Computed values

PET-MAD corrected by r²SCAN+U, by classical dynamics gives Cu3B7O12 (F-43c, no. 219) (element: Cu, temperature: 600, vacancies: 0) (remark: an upper limit) a log₁₀ D*_Cu (600 K, perfect crystal, value or upper limit) of -7.29 log₁₀ of cm²/s and a log₁₀ Cu-ion conductivity (or upper bound) of the defect-free crystal at 600 K from MD with a DFT-corrected potential of -2.70 S/cm.

PET-MAD corrected by r²SCAN, by classical dynamics predicts that Cu2S (P-31c, no. 163) (element: Cu, temperature: 600, vacancies: 0) has a log₁₀ D*_Cu (600 K, perfect crystal, value or upper limit) of -5.01 log₁₀ of cm²/s, a log₁₀ Cu-ion conductivity (or upper bound) of the defect-free crystal at 600 K from MD with a DFT-corrected potential of 0.33 S/cm and an activation energy for Cu diffusion in the perfect crystal from MD with a DFT-corrected potential of 0.19 eV.

PET-OMat corrected by r²SCAN, by classical dynamics predicts that CuCrTi2S6 (Cm, no. 8) (element: Cu, temperature: 600, vacancies: 0) has a log₁₀ D*_Cu (600 K, perfect crystal, value or upper limit) of -4.79 log₁₀ of cm²/s, a log₁₀ Cu-ion conductivity (or upper bound) of the defect-free crystal at 600 K from MD with a DFT-corrected potential of -0.46 S/cm and an activation energy for Cu diffusion in the perfect crystal from MD with a DFT-corrected potential of 0.16 eV.

PET-MAD corrected by r²SCAN, by classical dynamics gives Cu29Se16 (Pm, no. 6) (element: Cu, temperature: 600, vacancies: 0) a log₁₀ D*_Cu (600 K, perfect crystal, value or upper limit) of -4.98 log₁₀ of cm²/s and an activation energy for Cu diffusion in the perfect crystal from MD with a DFT-corrected potential of 0.20 eV.

PET-MAD corrected by r²SCAN, by classical dynamics gives Cu7Se4 (P-3m1, no. 164) a log₁₀ D*_Cu (600 K, perfect crystal, value or upper limit) of -5.30 log₁₀ of cm²/s.

PET-OMat corrected by r²SCAN, by classical dynamics predicts that Sr6Cu7Mn4O10S6 (Cmm2, no. 35) (element: Cu, temperature: 600, vacancies: 0) has a log₁₀ D*_Cu (600 K, perfect crystal, value or upper limit) of -5.64 log₁₀ of cm²/s and an activation energy for Cu diffusion in the perfect crystal from MD with a DFT-corrected potential of 0.21 eV.

PET-MAD corrected by r²SCAN, by classical dynamics gives Cu5SeS2 (Cmc21, no. 36) (element: Cu, temperature: 600, vacancies: 0) a log₁₀ D*_Cu (600 K, perfect crystal, value or upper limit) of -5.13 log₁₀ of cm²/s and an activation energy for Cu diffusion in the perfect crystal from MD with a DFT-corrected potential of 0.22 eV.